DFT results

The etch step (*Ge)2(*GeH)GeF + H2O(g) → (*Ge)(*GeH)GeF(OH) + *GeH (H2O breaking the Ge-Ge back bond) on Ge(100)(2×1) with two H atoms per dimer (one on each Ge) (1.28 nm² supercell) was studied in HSE06-D3(BJ)//r2SCAN+rVV10 with a ωB97M-V cluster correction (remark: not checked against measurements), where its E_ads = E(surface + reactant) − E(surface) − E(reactant) equals -0.43 eV and its energy change on forming the product from the separated reactants equals 0.38 eV.
Within rev-vdW-DF2//r2SCAN+rVV10, the reaction GeH2(g) + Cl* → GeH2Cl* (insertion in a surface bond) at a surface Si atom on chlorine-passivated silicon (001) surface with 2×1 periodicity (surface cell area 2.36 nm²) (remark: not checked against measurements) is found to have an adsorption energy before reaction, E(adsorbed) − E(separated) of -0.41 eV and an E(product) − E(separated reactants) of -1.59 eV.
Within RPBE//r2SCAN+rVV10, the reaction O-H* + Ni(acac)2 → O-Ni(acac)* + Hacac (first ligand exchange) on hydroxylated α-cristobalite SiO2(101) with 4.9 single silanols per nm² (surface cell area 1.63 nm²) (remark: not checked against measurements) is found to have an adsorption energy before reaction, E(adsorbed) − E(separated) of 0.18 eV, an overall reaction energy, from separated reactants to separated products of 0.98 eV, an energy of the adsorbed products relative to the separated reactants, before desorption of 1.10 eV and a product desorption energy of -0.12 eV.
The reaction O-HfI3* + H2O → O-HfI2(OH)* + HI (co-reactant's ligand exchange; following O-H* + HfI4 → O-HfI3* + HI; the grafted Hf is bonded to two O and one OH of the surface) on monoclinic HfO2(-111) with hydroxyl coverages of 2.3 OH/nm² (terminal) and 2.3 OH/nm² (bridging) (surface cell area 1.31 nm²) was studied in RPBE//r2SCAN+rVV10 (remark: not checked against measurements), where its adsorption energy before reaction, E(adsorbed) − E(separated) equals -0.98 eV, its overall reaction energy, from separated reactants to separated products equals 0.11 eV, its energy of reaction from isolated reactants to isolated products, at the best site identified equals -0.05 eV, its energy of the adsorbed products relative to the separated reactants, before desorption equals 0.30 eV and its product desorption energy equals -0.19 eV.
Within r2SCAN+rVV10, the reaction N-H* + AlCl3 → N-AlCl2* + HCl (first ligand exchange) on AlN(10-10), with one NH2 on each top Al and one H on each top N (0.93 nm² cell) (remark: not checked against measurements) is found to have an adsorption energy before reaction, E(adsorbed) − E(separated) of -2.47 eV, an overall reaction energy, from separated reactants to separated products of -1.01 eV, an energy of reaction from isolated reactants to isolated products, at the best site identified of -1.55 eV, an energy of the adsorbed products relative to the separated reactants, before desorption of -2.24 eV and a product desorption energy of 1.23 eV.
Within RPBE//r2SCAN+rVV10, the ligand transfer F* + Hhfac → hfac* + HF, which hands hfac to a top Al atom (originally bonded to 5 F) on α-AlF3(01-12) (CN = 5 site) (surface unit cell of 1.92 nm²) (remark: not checked against measurements) is found to have an E_ads of the reactant prior to reaction (more negative = stronger binding) of -0.34 eV and a net reaction energy including product desorption, relative to the separated reactants of 0.38 eV.
Within HSE06-D3(BJ)//r2SCAN+rVV10, the etch step Br2(g) → Br and Br, at the surface (Br2 breaking its Br-Br bond) on anatase TiO2(001) without adsorbates (surface unit cell of 1.28 nm²) (remark: not checked against measurements) is found to have an E_ads of the reactant prior to reaction (more negative = stronger binding) of -1.13 eV.
The reaction N-H* + Hf(NMe2)4 → N-Hf(NMe2)3* + HNMe2 (first ligand exchange) on amorphous Si3N4 with 4.3 NH2 and 4.3 NH per nm² (surface cell area 1.16 nm²) was studied in r2SCAN+rVV10 (remark: not checked against measurements; a more strongly bound state lies off this path; one patch of a glass that a learned potential made), where its adsorption energy before reaction, E(adsorbed) − E(separated) equals -1.16 eV.
The reaction O-SiMe3* + TiCl4 → O-TiCl3* + SiMe3Cl (inhibitor's displacement; following O-H* + SiMe3(NMe2) → O-SiMe3* + HNMe2; the grafted Si is bonded to one O of the surface) on hydroxylated α-Al2O3(0001) with 15.3 bridging OH/nm² (surface cell area 1.37 nm²) was studied in r2SCAN+rVV10 (remark: not checked against measurements), where its adsorption energy before reaction, E(adsorbed) − E(separated) equals -0.59 eV and its energy of reaction from isolated reactants to isolated products, at the best site identified equals -1.32 eV.
The reaction Si2H6(g) → SiH3* + SiH3* (dissociative adsorption; SiH3 goes to the Si atom and SiH3 to the Ge atom) at two neighbouring rebonded atoms at a step's foot (bare Si and bare Ge) on otherwise hydrogen-terminated Si(001) 2x1 surface with rebonded SB-type steps (surface cell area 4.73 nm²) was studied in RPBE//r2SCAN+rVV10 (remark: not checked against measurements), where its adsorption energy before reaction, E(adsorbed) − E(separated) equals -0.02 eV and its E(product) − E(separated reactants) equals -1.84 eV.
The reaction Ga(CH3)3(g) → Ga(CH3)2* + CH3* (dissociative adsorption; Ga(CH3)2 goes to the N atom and CH3 to the Ga atom) at two bonded surface atoms (bare Ga and bare N) on clean Al0.25Ga0.75N (10-10) (surface cell area 1.29 nm²) was studied in r2SCAN+rVV10 (remark: not checked against measurements; one random arrangement of the alloy), where its adsorption energy before reaction, E(adsorbed) − E(separated) equals -1.78 eV and its E(product) − E(separated reactants) equals -2.61 eV.
Within ωB97M-V//r2SCAN+rVV10, the reaction O-H* + Si(OEt)4 → O-Si(OEt)3* + EtOH (first ligand exchange) on amorphous InGaZnO4 with 6.9 OH groups per square nanometer (surface cell area 1.16 nm²) (remark: not checked against measurements; a more strongly bound state lies off this path; one patch of a glass that a learned potential made) is found to have an adsorption energy before reaction, E(adsorbed) − E(separated) of -1.29 eV.
Within r2SCAN+rVV10, the etch step CHF3(g) → CHF2 (on 1 S) + F (on 2 Mo) (CHF3 breaking its C-F bond) on monolayer MoS2, with one top S in 16 missing (surface unit cell of 1.40 nm²) (remark: not checked against measurements) is found to have an E_ads of the reactant prior to reaction (more negative = stronger binding) of -0.23 eV and an energy of the product relative to the separated reactants of 0.91 eV.
The reaction Ge2H6(g) → GeH3* + GeH3* (dissociative adsorption) at the two atoms of one dimer (bare Si and bare Si) on otherwise H-covered Si(001)-2×1, with one Sb atom in the nearest like top site that isn't bonded to the site (no H on Sb, 2.36 nm² cell) was studied in r2SCAN+rVV10 (remark: not checked against measurements), where its adsorption energy before reaction, E(adsorbed) − E(separated) equals -0.55 eV and its E(product) − E(separated reactants) equals -2.70 eV.
Within ωB97M-V//r2SCAN+rVV10, the ligand transfer F* + SiCl4 → Cl* + SiFCl3, which hands Cl to a top Zr atom (originally bonded to 5 F and 3 O) on fluorinated monoclinic ZrO2(-111) surface at a F coverage of 18.0 nm⁻² (surface unit cell of 1.33 nm²) (remark: not checked against measurements; the starting site has a lower form; the surface is metastable, as it has a lower form) is found to have an E_ads of the reactant prior to reaction (more negative = stronger binding) of -0.49 eV, a net reaction energy including product desorption, relative to the separated reactants of -0.12 eV and a ΔE from separated reactants to adsorbed products, prior to desorption of -0.16 eV.
Within r2SCAN+rVV10, the reaction Si2H6(g) → Si2H5* + H* (dissociative adsorption) at the two atoms of one dimer (bare Si and bare Si) on clean Si0.75Ge0.25(001)-2×1 (2.41 nm² cell) (remark: not checked against measurements; one random arrangement of the alloy) is found to have an adsorption energy before reaction, E(adsorbed) − E(separated) of -0.62 eV and an E(product) − E(separated reactants) of -2.48 eV.